Computed values

We ran DFT-r2SCAN on CaScSe₂ (101̄0) (space group R3̄m) (4.5 Å film) and found that its E_vac − E_F is 2.96 eV.
When CeCu₂Si₂ (100) (space group I4/mmm) (4.0 Å film) is calculated with DFT-PBEsol, the E_vac − E_F is 3.91 eV.